{"compound": "VN (vanadium nitride)", "space_group": "P-6m2", "system": "vacancy-assisted Pt migration, replacing nitrogen, with a nitrogen-site vacancy as its partner", "method": "PBEsol on r2SCAN geometries", "remark": "not checked against measurements; an upper bound; activation energies built on it missed their lab check", "activation energy for migration in three dimensions [eV]": 3.64, "peak energy of the highest impurity–vacancy exchange step, measured from the most strongly bound impurity–vacancy pair [eV]": 1.41}
{"compound": "A-type La2O3", "system": "substitutional Ge impurity at the La site complexed with an O monovacancy, charge 0, spin 1/2, on the O site with 4 La at a mean 2.39 Å, about Cs symmetry, nucleus: La with 7 O at 2.34 to 2.94 Å, 3.89 Å from the atom with the most spin, mean of 2 alike", "method": "hybrid DFT (HSE06)", "remark": "this charge is never the stable one; the isotropic part lacks core polarization", "¹³⁹La Fermi contact hyperfine coupling [MHz]": 7.86, "axial component T of the ¹³⁹La A-tensor (A∥ = a_iso + 2T) [MHz]": 2.47}
{"compound": "bare GaP(110) surface", "system": "etch step (*F)(*PH)GaF2 → the surface without it + GaF3(g) (GaF3 leaving; once the site has reacted with 3 HF), 1.25 nm² supercell", "method": "ωB97M-V//r2SCAN+rVV10", "remark": "not checked against measurements; it's only for a move to another site", "ΔE to the adsorbed final state, prior to desorption [eV]": 0.05}
{"compound": "reaction Rh(EtCp)(cod)* → Rh(EtCp)* + cod* on Rh(111) precovered with 7.6 O per nm²", "system": "1.57 nm² cell, cod: 1,5-cyclooctadiene", "method": "rev-vdW-DF2", "remark": "this method missed its lab check on clean surfaces' barriers; the layer has a lower arrangement that the search missed; the search may have missed a lower arrangement of the layer; the path may rise further; only an estimate, as no saddle converged", "apparent activation energy relative to the gas-phase reactant [eV]": 0.01}